ThHf2O6 [P-31m, No. 162]
functional: PBEsol
elastic Debye temperature θ_D: 387.9 K

Ge3Sn3N8 [C2, No. 5]
functional: PET-OMat-S (machine-learned potential)
elastic Debye temperature θ_D: 462.2 K

GaB2N2P [P3m1, No. 156], with the lattice vectors of AlB2N2P
functional: PBEsol
elastic Debye temperature θ_D: 867.2 K

BAl6PAs6 [Imm2, No. 44]
functional: PET-MAD-S 1.6 (machine-learned potential)
elastic Debye temperature θ_D: 427.4 K

InAlAsP [Pmm2, No. 25]
functional: PET-OMat-S (machine-learned potential)
elastic Debye temperature θ_D: 327.2 K

Al3P2As [I-4m2]
functional: r2SCAN
elastic Debye temperature θ_D: 500.4 K

Ce3TiO8 [C2/m, No. 12]
functional: PBEsol
elastic Debye temperature θ_D: 378.9 K

InGaAsSb [Pmm2]
functional: LDA
elastic Debye temperature θ_D: 250.6 K

PdPt [P4/mmm, No. 123], with the lattice vectors of PdNi
functional: PBEsol
elastic Debye temperature θ_D: 384.4 K

B3AlP2Sb2 [Amm2, No. 38]
functional: PET-MAD-S 1.6 (machine-learned potential)
elastic Debye temperature θ_D: 518.4 K

Ce3ZrO8 [C2/m, No. 12]
functional: PBEsol
elastic Debye temperature θ_D: 495.9 K

rock-salt SnSe [Fm-3m]
functional: LDA
remark: doubtful
elastic Debye temperature θ_D: 266.3 K
lab value: SnSe (orthorhombic distorted rock salt, Pnma): Debye temperature 188 K (300 K)

thortveitite-type cadmium pyrovanadate
functional: PBE
elastic Debye temperature θ_D: 330.2 K

PbCdSSe [R3m, No. 160]
functional: vdW-DF-C09
elastic Debye temperature θ_D: 210.2 K

In3GaNAs3 [Pmm2, No. 25]
functional: PET-OMAD-S (machine-learned potential)
elastic Debye temperature θ_D: 265.0 K

TmFe2In [Fm-3m, No. 225]
functional: PBEsol
elastic Debye temperature θ_D: 250.9 K